DFT results

TASK gives the S_O defect near the amorphous HfO2/1L MoS2 interface (3-coordinated site (all Hf) in amorphous HfO2, 1.2 Å away from interface 1) (remark: one site in one model; includes a wider rearrangement of the stack; not converged with the cell's size; the same calculation in HSE06 missed its lab check) an ε(+4/0) − E_VBM (monolayer MoS2) of 0.80 eV.